Hg2Zn6Se5STe2 (space group P1), far pair | HSE06 (remark: doubtful: the reference from which the result counts may be unsound) | energy of the pair relative to the two isolated defects -0.094 eV
TiCo7Al8 (space group Fd-3m), widely separated impurity pair | SevenNet-0 (machine-learned potential) | energy of the pair relative to the two isolated defects 0.559 eV
W4NiIr5Co6 (space group Pmm2), intermediate pair configuration | HSE06 (remark: doubtful: it includes the strain energy of another functional's geometry) | energy of the pair relative to the two isolated defects -0.016 eV
TaTi7Ru6Cu2 (space group Cm), close pair | HSE06 (remark: doubtful: it includes the strain energy of another functional's geometry) | energy of the pair relative to the two isolated defects 0.056 eV
SnPt11Al4 (space group Pm), dopants close together | HSE06 (remark: doubtful: it includes the strain energy of another functional's geometry) | energy of the pair relative to the two isolated defects 0.872 eV
Co5IrPd6 (space group Cm), far pair | BEEF-vdW (remark: doubtful: it includes the strain energy of another functional's geometry) | energy of the pair relative to the two isolated defects 0.282 eV
Ta3Co6AsP5 (space group P31c), widely separated impurity pair | HSE06 (remark: doubtful: it includes the strain energy of another functional's geometry) | energy of the pair relative to the two isolated defects -0.039 eV
Zn4NiP7 (space group P1), dopants close together | r2SCAN (remark: doubtful: the reference from which the result counts may be unsound) | energy of the pair relative to the two isolated defects -1.539 eV
Sc8S4AsSe7 (space group C2), dopants close together | HSE06 (remark: doubtful: it includes the strain energy of another functional's geometry) | energy of the pair relative to the two isolated defects -1.656 eV
In4S5Br, sheet, far pair | TM (remark: doubtful: it includes the strain energy of another functional's geometry) | energy of the pair relative to the two isolated defects 0.109 eV
Pd4Al7Co (space group Fd-3m), widely separated impurity pair | EAM (force field) | energy of the pair relative to the two isolated defects 0.009 eV
Li10Ga2SeS7 (space group P-1), middle pair | r2SCAN | energy of the pair relative to the two isolated defects -0.009 eV